compound, space group, method, volume [Å³/atom]
ordered Mg0.4Zn0.6S, No. 119, SevenNet-0 (machine-learned potential), 21.4
Ta3TeI7, No. 186, SevenNet-0+D3(BJ) (machine-learned potential), 31.3
CsVAsPS7, P1, PBEsol, 25.4
Sr2OTe, No. 63, r²SCAN, 28.7
BaCaSb, P4/nmm, r2SCAN+D3(BJ)+SOC, 36.4
Tl2ZrCl4Br2, No. 12, HSE06, 32.8
Mo2PtC, P-3m1, PET-OMAD-S (machine-learned potential), 12.8
In2Ga3BAs6, No. 6, r²SCAN, 22.9
Fe2HfF8, No. 121, HSE06, 11.9
Sc5SnBi4, No. 87, MACE-MPA-0 (machine-learned potential), 26.9
V3Cr5, No. 123, PET-OMat-S (machine-learned potential), 12.1
Bi2Sb4S3Te6, No. 8, r2SCAN+D3(BJ), 30.7
Co2Al3, P-3m1, PBEsol, 13.3
Si4C3Ge, No. 31, r2SCAN+D3(BJ), 12.4
ZnCdSn2O6, No. 155, HSE06, 11.9
CoPtCuAl5, No. 99, PBEsol, 13.7